RPBE gives Au (#225) (tensile loading in the [110] direction, uniaxial stress state) (remark: not checked against measurements; so low a stress is rough, and there may be a later peak) an engineering tensile strain at the peak stress of 5.0 %.